When Ca6CuZn5 (Cmmm) is calculated with r²SCAN, the electrons per atom (filled shells, Cu 3d) is 9.9, the band centre from the Fermi level (filled shells, Cu 3d) is -2.62 eV, the electrons per atom (filled shells, Zn 3d) is 10 and the band centre from the Fermi level (filled shells, Zn 3d) is -7.17 eV.
We ran r2SCAN+rVV10 on LaSb2 (Cmce) and found that its colour CIELAB (L*) is 69, its colour CIELAB (a*) is 5, its colour CIELAB (b*) is -2 and its colour CIELAB (C*) is 5.
We ran r2SCAN+rVV10 on Rb3GaBi2 (Ibam) and found that its quadrupole coupling size (Bi) is 597 MHz and its highest NQR line (Bi) is 98.5 MHz.
When monoclinic C32H22CuF2N6S4 (C2/m, monoclinic) is calculated with r2SCAN+rVV10, the site moments (Cu) is 0.41 μB and the site moments (S) is 0.05 μB.
We ran r²SCAN on tetragonal Cr2Pd9Sn (P4/mmm, tetragonal) and found that its energy of formation is -0.26 eV/atom.
We ran r²SCAN on orthorhombic Cs2Ni3S4 (Fmmm, orthorhombic) and found that its bulk over shear modulus is 2.76, its longitudinal sound speed is 2.96 km/s, its transverse sound speed is 1.46 km/s, its mean sound speed is 1.64 km/s, its Debye temperature is 168 K and its minimum lattice thermal conductivity is 0.39 W/(m K).
When ScInTeSe (R3m) is calculated with HSE, the computed least direct gap is 1.41 eV, the computed band gap with spin-orbit coupling is 0.13 eV and the computed least direct gap with spin-orbit coupling is 1.31 eV.
When trigonal SrCaMg2Sn2 (P3m1, trigonal) is calculated with r²SCAN, the volume is 28.3 Å³/atom.